| Crystal | Space group | Method | Remark | CoAgSi$_2$–CoAgGe$_2$ mixing energy (Pmc21 endmembers as reference) [meV/atom] |
|---|---|---|---|---|
| ordered CoAgSi$_{0.5}$Ge$_{1.5}$ | No. 6 | LDA (VWN) | doubtful: it includes the strain energy of another functional's geometry | -3.435 |